According to PBEsol, Mo₂MgCaN₆ (P1, No. 1) (+2% biaxial (010) strain at constant perpendicular cell length) (remark: doubtful: it relaxed to a cell whose proportions differ from the given one's by over 8%) has an electron band mass of 0.81 m₀.
At the mBJ level, orthorhombic zinc germanium dinitride (Pna2₁, No. 33) (-1% strain applied along the [001] axis) shows an electron band mass of 0.25 m₀.